Relaxed structures from a DFT study of In on W's site at the 1/2⟨111⟩ edge dislocation in W (Im-3m)

They can include metastable forms and reference structures, such as a clean host or a free molecule. Learned potentials proposed many of the starting structures, and made any amorphous part.

The defect in the dipole's cell (InW608), relaxed in PBEsol with the first 428 atoms held:
609
Lattice="39.8148 0 0 0.4843 31.2347 -2.5757 0 0 7.7272" pbc="T T T"
W 0.711 15.689 -1.291
W 3.355 15.82 -1.294
W 16.659 15.759 -1.286
W 6.01 15.929 -1.294
W 14.012 15.882 -1.284
W 8.679 15.984 -1.291
W 11.351 15.967 -1.287
W 0.592 20.234 -1.29
W 3.272 20.339 -1.292
W 16.762 20.297 -1.286
W 5.967 20.417 -1.292
W 11.377 20.444 -1.288
W 14.076 20.389 -1.286
W 8.672 20.455 -1.29
W 0.388 24.712 -1.285
W 3.152 24.807 -1.289
W 16.925 24.777 -1.291
W 5.909 24.88 -1.291
W 8.663 24.918 -1.29
W 11.415 24.911 -1.289
W 14.168 24.861 -1.289
W 22.781 28.905 -1.29
W 19.92 29.047 -1.291
W 37.164 28.962 -1.287
W 40.011 29.091 -1.287
W 3.028 29.21 -1.289
W 17.08 29.177 -1.29
W 5.849 29.31 -1.29
W 14.257 29.289 -1.29
W 8.653 29.368 -1.291
W 11.45 29.361 -1.29
W 5.374 9.097 -0.057
W 7.901 9.272 -0.063
W 0.574 0.068 -0.001
W 17.627 0.074 -0.002
W 3.426 0.197 -0.001
W 14.772 0.211 -0.003
W 6.273 0.311 -0.003
W 11.928 0.324 0
W 9.102 0.365 -0.002
W 26.237 4.12 -0.001
W 29.012 4.095 0
W 31.789 4.123 0.001
W 23.455 4.192 0
W 34.573 4.195 0
W 20.657 4.295 0.002
W 37.372 4.295 -0.003
W 0.37 4.408 -0.006
W 17.84 4.415 0.005
W 3.21 4.536 -0.01
W 14.991 4.553 0.006
W 6.105 4.687 -0.01
W 12.079 4.715 -0.001
W 9.093 4.819 0
W 23.569 8.638 -0.002
W 26.292 8.576 -0.002
W 29.019 8.553 -0.001
W 31.748 8.574 0.001
W 34.474 8.634 0.002
W 20.855 8.729 0.001
W 37.193 8.722 -0.002
W 18.154 8.838 0.008
W 39.901 8.827 -0.008
W 2.76 8.949 -0.023
W 15.489 8.968 0.026
W 10.375 9.293 0.041
W 18.364 13.384 -0.001
W 39.701 13.363 0
W 2.523 13.502 -0.004
W 15.731 13.528 0.002
W 5.157 13.643 -0.005
W 7.801 13.742 -0.004
W 13.098 13.666 0.002
W 10.452 13.753 0
W 2.43 18.047 -0.005
W 5.097 18.148 -0.005
W 15.82 18.071 0.002
W 7.779 18.21 -0.003
W 10.468 18.217 0
W 13.151 18.166 0.002
W 2.308 22.552 -0.002
W 5.031 22.632 -0.004
W 15.933 22.578 -0.001
W 7.758 22.681 -0.003
W 10.486 22.687 -0.001
W 13.212 22.651 0
W 18.875 26.91 -0.005
W 39.164 26.873 0.003
W 2.158 26.983 0
W 16.072 27.02 -0.002
W 4.952 27.076 -0.002
W 7.733 27.134 -0.003
W 10.508 27.145 -0.002
W 13.285 27.104 -0.001
W 27.611 30.897 -0.001
W 30.434 30.887 0.001
W 24.773 30.992 0
W 33.269 30.965 0
W 21.919 31.124 0
W 36.119 31.087 -0.002
W 38.972 31.217 -0.001
W 12.895 9.13 0.063
W 7.845 6.914 1.249
W 25.276 1.925 1.288
W 28.078 1.872 1.288
W 30.875 1.887 1.288
W 22.458 2.027 1.288
W 33.685 1.962 1.288
W 36.509 2.071 1.286
W 19.623 2.152 1.289
W 39.346 2.193 1.285
W 2.385 2.325 1.284
W 16.77 2.29 1.288
W 13.895 2.44 1.286
W 5.261 2.468 1.286
W 8.141 2.579 1.282
W 11.014 2.568 1.288
W 28.098 6.325 1.287
W 30.85 6.332 1.288
W 22.591 6.436 1.289
W 25.346 6.362 1.287
W 33.605 6.383 1.288
W 19.829 6.534 1.292
W 36.365 6.465 1.286
W 17.058 6.646 1.3
W 39.13 6.564 1.281
W 2.091 6.674 1.271
W 4.908 6.789 1.259
W 14.248 6.765 1.31
W 11.331 6.902 1.325
W 36.219 10.936 1.29
W 20.054 11.022 1.287
W 38.894 11.047 1.287
W 17.401 11.149 1.293
W 1.731 11.175 1.279
W 4.355 11.326 1.27
W 14.775 11.3 1.302
W 6.958 11.479 1.267
W 9.565 11.543 1.288
W 12.173 11.461 1.306
W 1.592 15.734 1.284
W 17.539 15.714 1.289
W 14.896 15.844 1.292
W 4.239 15.86 1.281
W 12.24 15.945 1.29
W 6.899 15.955 1.283
W 9.57 15.986 1.287
W 1.483 20.271 1.284
W 17.653 20.261 1.288
W 4.169 20.369 1.283
W 6.868 20.435 1.285
W 12.278 20.431 1.289
W 14.973 20.361 1.29
W 9.574 20.457 1.287
W 1.309 24.746 1.289
W 17.845 24.745 1.283
W 4.072 24.835 1.286
W 15.086 24.836 1.286
W 6.828 24.898 1.285
W 9.58 24.921 1.286
W 12.332 24.899 1.287
W 35.253 28.87 1.289
W 20.871 29.001 1.285
W 38.115 29.006 1.289
W 1.141 29.131 1.288
W 18.025 29.135 1.285
W 3.97 29.246 1.286
W 6.786 29.336 1.285
W 12.383 29.343 1.285
W 15.196 29.255 1.286
W 9.586 29.374 1.285
W 3.644 8.994 2.544
W 6.228 9.16 2.504
W 8.746 9.3 2.54
W 18.579 0.028 2.575
W 1.525 0.112 2.575
W 4.377 0.238 2.574
W 15.724 0.166 2.573
W 7.218 0.338 2.571
W 12.874 0.291 2.574
W 10.042 0.362 2.574
W 27.163 4.106 2.575
W 29.937 4.099 2.576
W 32.716 4.143 2.576
W 24.384 4.164 2.575
W 35.505 4.226 2.575
W 21.591 4.258 2.577
W 38.308 4.331 2.572
W 1.313 4.449 2.568
W 18.781 4.373 2.579
W 15.946 4.505 2.583
W 4.167 4.583 2.566
W 7.089 4.737 2.574
W 13.058 4.661 2.581
W 10.076 4.81 2.566
W 24.476 8.614 2.573
W 27.2 8.563 2.574
W 29.928 8.555 2.576
W 32.656 8.59 2.577
W 21.758 8.696 2.575
W 35.381 8.661 2.577
W 19.052 8.8 2.581
W 38.098 8.755 2.572
W 0.982 8.865 2.564
W 16.375 8.921 2.593
W 13.754 9.07 2.625
W 11.222 9.255 2.642
W 19.244 13.339 2.574
W 37.936 13.276 2.577
W 0.766 13.408 2.574
W 16.608 13.479 2.577
W 3.401 13.55 2.571
W 13.976 13.623 2.578
W 6.037 13.683 2.571
W 11.336 13.732 2.577
W 8.685 13.758 2.573
W 0.66 17.966 2.572
W 16.705 18.033 2.577
W 3.317 18.084 2.57
W 14.043 18.138 2.578
W 5.99 18.174 2.571
W 8.675 18.219 2.573
W 11.364 18.205 2.576
W 0.498 22.487 2.577
W 16.838 22.548 2.574
W 3.215 22.581 2.572
W 14.12 22.63 2.576
W 5.939 22.653 2.572
W 8.667 22.688 2.573
W 11.395 22.68 2.575
W 19.814 26.871 2.57
W 40.102 26.911 2.577
W 3.09 27.016 2.574
W 17.005 26.986 2.572
W 5.88 27.1 2.573
W 8.658 27.144 2.573
W 11.433 27.137 2.574
W 14.212 27.08 2.574
W 28.553 30.881 2.576
W 31.377 30.904 2.578
W 25.72 30.953 2.575
W 34.218 31.004 2.575
W 22.871 31.078 2.576
W 37.07 31.13 2.574
W 20.015 31.216 2.575
W 3.022 6.712 3.841
W 5.87 6.835 3.829
W 5.223 11.382 3.842
W 7.826 11.514 3.846
W 26.212 1.9 3.864
W 29.01 1.869 3.864
W 31.81 1.906 3.864
W 23.399 1.989 3.863
W 34.625 1.996 3.863
W 20.57 2.109 3.864
W 37.454 2.111 3.861
W 0.48 2.236 3.86
W 17.724 2.243 3.864
W 3.342 2.372 3.86
W 14.856 2.39 3.862
W 6.223 2.512 3.862
W 11.973 2.532 3.86
W 9.099 2.584 3.859
W 26.263 6.345 3.862
W 29.015 6.322 3.863
W 31.768 6.345 3.864
W 23.51 6.408 3.863
W 34.524 6.407 3.863
W 20.75 6.499 3.866
W 37.286 6.497 3.86
W 0.238 6.599 3.854
W 17.984 6.607 3.872
W 15.193 6.724 3.884
W 8.96 6.919 3.85
W 12.319 6.864 3.899
W 20.943 10.983 3.861
W 37.113 10.971 3.865
W 18.283 11.105 3.866
W 39.78 11.088 3.86
W 2.609 11.222 3.852
W 15.648 11.246 3.874
W 13.041 11.413 3.883
W 10.437 11.53 3.874
W 39.646 15.643 3.862
W 18.419 15.668 3.863
W 2.473 15.778 3.858
W 15.778 15.802 3.867
W 5.124 15.897 3.857
W 13.127 15.916 3.867
W 7.788 15.974 3.86
W 10.46 15.981 3.864
W 2.377 20.306 3.859
W 15.868 20.331 3.865
W 5.068 20.395 3.859
W 7.77 20.447 3.861
W 13.178 20.412 3.865
W 10.476 20.453 3.863
W 18.767 24.71 3.857
W 39.28 24.678 3.868
W 2.231 24.778 3.863
W 16.005 24.808 3.861
W 4.99 24.859 3.861
W 7.746 24.911 3.861
W 10.498 24.919 3.862
W 13.25 24.882 3.862
W 36.209 28.917 3.865
W 21.824 28.954 3.861
W 39.063 29.049 3.864
W 18.971 29.092 3.86
W 2.086 29.171 3.863
W 16.137 29.217 3.861
W 4.91 29.28 3.861
W 13.319 29.319 3.861
W 7.72 29.356 3.861
W 10.518 29.371 3.861
W 16.676 0.12 5.149
W 5.325 0.277 5.149
W 13.822 0.253 5.149
W 8.161 0.356 5.148
W 36.438 4.259 5.149
W 39.246 4.369 5.146
W 2.259 4.491 5.142
W 5.133 4.634 5.141
W 11.078 4.768 5.137
W 25.384 8.593 5.149
W 39.001 8.79 5.146
W 1.873 8.905 5.135
W 4.513 9.043 5.108
W 7.064 9.223 5.073
W 20.125 13.295 5.148
W 1.645 13.455 5.149
W 4.278 13.598 5.146
W 6.918 13.717 5.147
W 1.544 18.008 5.147
W 4.206 18.118 5.146
W 6.884 18.195 5.147
W 17.742 22.515 5.148
W 4.122 22.608 5.147
W 6.848 22.669 5.148
W 20.755 26.829 5.144
W 17.939 26.949 5.147
W 6.806 27.119 5.148
W 9.583 27.148 5.149
W 15.141 27.052 5.149
W 39.438 0.025 5.15
W 2.475 0.155 5.151
W 10.984 0.347 5.151
W 25.311 4.14 5.151
W 28.088 4.098 5.151
W 30.863 4.108 5.152
W 22.524 4.224 5.152
W 33.644 4.167 5.151
W 19.72 4.334 5.154
W 16.896 4.459 5.158
W 14.028 4.606 5.156
W 8.095 4.783 5.159
W 28.11 8.556 5.15
W 30.838 8.562 5.152
W 33.565 8.611 5.153
W 22.663 8.666 5.15
W 36.287 8.69 5.151
W 19.952 8.763 5.154
W 17.263 8.878 5.163
W 14.616 9.017 5.187
W 12.057 9.2 5.225
W 9.556 9.3 5.156
W 38.819 13.319 5.152
W 17.486 13.431 5.151
W 14.854 13.577 5.154
W 12.218 13.703 5.154
W 9.568 13.762 5.15
W 17.589 17.992 5.153
W 14.932 18.106 5.154
W 9.572 18.221 5.15
W 12.259 18.189 5.153
W 1.403 22.52 5.151
W 15.027 22.606 5.151
W 9.577 22.69 5.15
W 12.304 22.668 5.151
W 38.225 26.834 5.155
W 1.223 26.947 5.152
W 4.022 27.047 5.15
W 12.358 27.123 5.15
W 26.667 30.92 5.15
W 29.493 30.878 5.151
W 32.322 30.931 5.152
W 23.822 31.034 5.152
W 35.168 31.045 5.15
W 20.968 31.17 5.151
W 38.021 31.173 5.15
W 27.145 1.883 6.44
W 29.943 1.875 6.44
W 32.746 1.932 6.439
W 24.338 1.955 6.439
W 35.567 2.032 6.438
W 21.515 2.067 6.44
W 18.675 2.197 6.44
W 38.399 2.151 6.436
W 1.431 2.28 6.436
W 15.814 2.339 6.439
W 4.301 2.42 6.437
W 12.933 2.49 6.436
W 7.182 2.55 6.436
W 10.057 2.582 6.439
W 27.181 6.332 6.438
W 29.933 6.325 6.439
W 24.428 6.383 6.439
W 32.686 6.362 6.44
W 35.444 6.435 6.438
W 21.671 6.467 6.441
W 38.208 6.53 6.435
W 1.163 6.636 6.426
W 18.907 6.569 6.446
W 3.961 6.749 6.413
W 6.849 6.882 6.393
W 21.835 10.947 6.436
W 38.005 11.008 6.439
W 0.849 11.131 6.433
W 19.167 11.063 6.44
W 16.523 11.196 6.447
W 3.483 11.273 6.424
W 6.089 11.435 6.417
W 8.694 11.537 6.429
W 16.128 6.685 6.456
W 13.293 6.811 6.466
W 10.273 6.922 6.451
W 13.906 11.357 6.457
W 11.304 11.501 6.455
W 19.298 15.621 -1.289
W 27.305 19.747 -1.338
W 32.517 19.806 -1.252
W 24.687 19.889 -1.306
W 22.072 20.048 -1.303
W 35.119 19.969 -1.272
W 37.751 20.111 -1.281
W 19.427 20.181 -1.29
W 28.297 24.346 -1.291
W 25.295 24.435 -1.32
W 34.637 24.497 -1.26
W 22.465 24.561 -1.308
W 37.433 24.606 -1.276
W 19.688 24.675 -1.297
W 28.536 28.664 -1.29
W 31.414 28.694 -1.287
W 25.66 28.756 -1.287
W 34.294 28.821 -1.286
W 29.928 19.706 -1.231
W 31.743 24.353 -1.242
W 26.538 22.052 -0.081
W 26.335 13.049 -0.002
W 29.024 13.021 -0.001
W 31.715 13.042 0.001
W 23.663 13.137 -0.004
W 34.391 13.123 0.002
W 37.053 13.233 0.002
W 21.006 13.252 -0.004
W 26.373 17.536 -0.006
W 29.029 17.471 0
W 31.686 17.52 0.005
W 34.321 17.641 0.005
W 23.741 17.666 -0.007
W 21.11 17.813 -0.003
W 36.954 17.786 0.002
W 18.471 17.948 0
W 39.594 17.922 -0.002
W 29.045 21.966 -0.012
W 23.978 22.229 -0.043
W 34.088 22.199 0.047
W 36.726 22.337 0.017
W 21.332 22.366 -0.016
W 18.644 22.481 -0.005
W 39.411 22.452 0.004
W 27.509 26.49 0.017
W 30.501 26.47 -0.016
W 24.565 26.64 -0.007
W 33.461 26.607 0.009
W 21.698 26.786 -0.01
W 36.338 26.752 0.009
W 31.539 22.023 0.081
W 28.137 19.719 1.227
W 26.275 24.378 1.248
W 25.417 10.831 1.284
W 28.12 10.788 1.287
W 30.826 10.794 1.288
W 33.53 10.845 1.291
W 22.728 10.913 1.284
W 25.473 15.333 1.283
W 28.131 15.255 1.282
W 30.812 15.259 1.287
W 33.474 15.344 1.294
W 22.817 15.44 1.281
W 36.125 15.463 1.292
W 20.178 15.576 1.285
W 38.767 15.597 1.288
W 30.761 19.731 1.334
W 25.549 19.833 1.25
W 33.379 19.859 1.306
W 22.945 19.999 1.272
W 35.992 20.018 1.303
W 20.311 20.139 1.28
W 38.635 20.154 1.289
W 29.626 24.349 1.285
W 32.728 24.405 1.325
W 23.399 24.524 1.262
W 35.575 24.532 1.31
W 20.611 24.637 1.276
W 38.358 24.643 1.296
W 26.62 28.716 1.29
W 29.498 28.662 1.29
W 32.373 28.731 1.287
W 23.738 28.855 1.286
W 27.376 21.974 2.505
W 24.839 22.187 2.515
W 27.231 13.035 2.573
W 29.921 13.022 2.576
W 24.552 13.105 2.572
W 32.607 13.067 2.577
W 21.89 13.211 2.572
W 35.28 13.157 2.578
W 29.929 17.433 2.552
W 27.267 17.528 2.578
W 24.615 17.614 2.564
W 32.57 17.556 2.579
W 35.2 17.691 2.582
W 21.987 17.766 2.572
W 37.834 17.831 2.576
W 19.351 17.903 2.574
W 29.866 22.008 2.586
W 34.958 22.246 2.611
W 22.219 22.321 2.554
W 19.542 22.445 2.567
W 37.618 22.378 2.587
W 28.516 26.441 2.585
W 31.506 26.506 2.578
W 25.532 26.586 2.567
W 22.648 26.74 2.566
W 34.429 26.66 2.584
W 37.283 26.793 2.583
W 32.379 22.079 2.651
W 26.355 19.791 3.833
W 23.805 19.946 3.842
W 27.254 24.347 3.815
W 24.345 24.481 3.836
W 21.536 24.599 3.848
W 26.317 10.812 3.861
W 29.022 10.785 3.863
W 31.728 10.807 3.865
W 23.623 10.882 3.859
W 34.426 10.873 3.867
W 29.027 15.243 3.863
W 26.353 15.292 3.855
W 31.702 15.28 3.871
W 23.7 15.4 3.856
W 34.359 15.38 3.87
W 21.057 15.53 3.86
W 37.006 15.507 3.866
In 29.032 19.693 3.86
W 31.71 19.766 3.894
W 34.26 19.916 3.886
W 21.184 20.096 3.855
W 36.878 20.067 3.872
W 18.542 20.221 3.862
W 39.519 20.194 3.864
W 30.756 24.331 3.906
W 33.687 24.453 3.894
W 36.506 24.569 3.881
W 27.579 28.678 3.862
W 30.455 28.665 3.868
W 24.698 28.805 3.863
W 33.334 28.774 3.864
W 25.444 13.077 5.148
W 22.776 13.172 5.148
W 30.792 17.514 5.148
W 25.491 17.576 5.147
W 22.863 17.717 5.144
W 28.212 22.014 5.126
W 25.696 22.116 5.081
W 23.104 22.276 5.119
W 20.439 22.407 5.141
W 29.502 26.428 5.148
W 26.511 26.533 5.147
W 23.602 26.693 5.143
W 28.128 13.025 5.15
W 30.819 13.03 5.153
W 33.501 13.092 5.154
W 36.168 13.194 5.154
W 28.13 17.439 5.175
W 33.447 17.591 5.161
W 36.077 17.74 5.155
W 20.23 17.858 5.15
W 38.714 17.877 5.152
W 30.697 21.948 5.211
W 33.228 22.156 5.218
W 35.839 22.292 5.175
W 38.514 22.416 5.16
W 32.491 26.557 5.161
W 35.385 26.706 5.161
W 27.218 10.798 6.438
W 29.923 10.787 6.439
W 32.629 10.825 6.442
W 24.518 10.853 6.435
W 35.324 10.902 6.442
W 27.242 15.267 6.439
W 29.923 15.251 6.445
W 32.583 15.317 6.443
W 24.583 15.361 6.432
W 35.243 15.419 6.446
W 21.936 15.484 6.434
W 37.886 15.552 6.441
